Calculated properties

* F⁻-induced Si–Si bond scission in the silicon model cluster Si(SiH3)(OH)2–SiH3 in water, microsolvated by 2 extra waters, 1 mol/L etchant, associative route: DLPNO-CCSD(T)/CBS//B3LYP-D4 plus ωB97M-V/SMD solvation (remark: this method missed its lab check) Gibbs free energy of the product complex relative to the separated reactants at 25 °C -90.5 kJ/mol
* aqueous SiH(OH)2-H + OH⁻ reaction (Si-H bond broken), microsolvated by 3 extra waters, 1 mol/L etchant, associative route: LC-ωPBE-D3(BJ)/SMD//B3LYP-D4 (remark: this method missed its lab check) Gibbs free energy of the product complex relative to the separated reactants at 25 °C -93.6 kJ/mol
* Si–N bond-breaking reaction between H2PO4⁻ and a cluster mimicking silicon nitride (Si(NH2)(OH)2-NHSiH3) under aqueous conditions, microsolvated by 3 extra waters, 1 mol/L etchant, associative route: r2SCAN-D4/SMD//B3LYP-D4 (remark: this method missed its lab check) Gibbs free energy of the product complex relative to the separated reactants at 25 °C -34.2 kJ/mol
* aqueous cleavage of the Si-O bond of Si(CH3)2-O in the ring Si(CH3)2O(SiH2O) (a cluster model of a low-k organosilicate) by water (helped by H3PO4), microsolvated by 3 extra waters, 1 mol/L etchant, associative route: LC-ωPBE-D3(BJ)/SMD//B3LYP-D4 (remark: this method missed its lab check; a structure keeps a stray imaginary mode) Gibbs free energy of the product complex relative to the separated reactants at 25 °C -79.9 kJ/mol
* Ti–O bond-breaking reaction with two HF in aqueous etching of TiO2, modeled by the Ti(OH)3-OTi(OH)3 cluster, extra explicit H2O: 3, etchant: 1 mol/L, preassociated, pathway: metal binds incoming ligand first: ωB97M-V/SMD//B3LYP-D4 (remark: this method missed its lab check; includes the metal's uptake of water; the metal may hold too few waters; forms with a further bridge, which can be much lower, were left out) Gibbs free energy of the product complex relative to the separated reactants at 25 °C -49.4 kJ/mol
* aqueous cleavage of the Ge-Ge bond of Ge(OGeH3)3-GeH3 (a cluster model of germanium under its native oxide) by HF, microsolvated by 3 extra waters, 1 mol/L etchant, associative route: LC-ωPBE-D3(BJ)/SMD//B3LYP-D4 (remark: this method missed its lab check) Gibbs free energy of the product complex relative to the separated reactants at 25 °C 15.1 kJ/mol
* the aqueous cleavage of the Si-Si bond of SiH(SiH3)2-SiH3 (a cluster model of silicon) by F⁻, 4 further explicit waters, etchant at 1 mol/L, associative path: PBE0-D3(BJ)/SMD//B3LYP-D4 (remark: this method missed its lab check) Gibbs free energy of the product complex relative to the separated reactants at 25 °C 8.6 kJ/mol
* OH⁻-mediated Ge–Si bond scission in the SiGe model cluster Ge(SiH3)(OH)2-SiH3 in water, microsolvated by 4 extra waters, 1 mol/L etchant, associative route: PBE0-D3(BJ)/SMD//B3LYP-D4 (remark: this method missed its lab check) Gibbs free energy of the product complex relative to the separated reactants at 25 °C -4.7 kJ/mol